Calculated properties

Within hybrid DFT (HSE06), a Ge dangling bond (backed by three Ge) with added H near the interface of GeO2 on Ge(001) (model 2) (0.0 Å from interface 2 on the Ge side) (remark: one site in one model; a lower structure may be missing; not checked against measurements) is found to have a hydrogen binding energy (positive when bound, relative to the free atom) for a charge-conserving reaction at q = 0 of 3.02 eV, a binding energy relative to an isolated H atom with the Fermi level at the Ge valence band maximum (positive = bound) of 3.02 eV, a dissociation energy to release a free H atom with the Fermi level at midgap of Ge (positive if bound) of 2.70 eV and a binding energy relative to an isolated H atom with the Fermi level at the Ge conduction band minimum (positive = bound) of 2.37 eV.
Cl on S's site with added H near the interface of amorphous HfO2 on monolayer MoS2 (1.3 Å into the monolayer MoS2 from interface 1) was studied in HSE06+D3(BJ) (remark: one site in one model; a lower electronic state wasn't relaxed; includes a wider rearrangement of the stack; its depth differs with its charge; not checked against measurements), where its binding energy (positive if bound) relative to a free H atom (Fermi level at the CBM of monolayer MoS2) equals 2.16 eV.
O-deficient site (V_O) with added H close to the a-HfO2/a-In3GaZn2O8 interface (d_int = 0.5 Å (in a-In3GaZn2O8, from interface #1)) was studied in DFT (r2SCAN) (remark: one site in one model; the passivant doesn't stay bonded at the defect; not checked against measurements), where its hydrogen binding energy (positive when bound, relative to the free atom) for a charge-conserving reaction at q = +1 equals 3.79 eV and its H binding energy with EF at the conduction band edge of a-In3GaZn2O8 (free-atom reference, positive = bound) equals 2.91 eV.
Within hybrid DFT (HSE06), O-deficient site (V_O) with added H close to the a-Al2O3/a-In3GaZn2O8 interface (d_int = 2.6 Å (in a-In3GaZn2O8, from interface #1)) (remark: one site in one model; the defect moves or rebonds away from this site; a lower structure may be missing; the passivant doesn't stay bonded at the defect; includes a wider rearrangement of the stack; its depth differs with its charge; not checked against measurements) is found to have a hydrogen binding energy (positive when bound, relative to the free atom) for EF at the top of the valence band of amorphous In3GaZn2O8 of 5.78 eV and a binding energy of H relative to a free H atom (positive if bound), Fermi level at midgap of amorphous In3GaZn2O8 of 4.65 eV.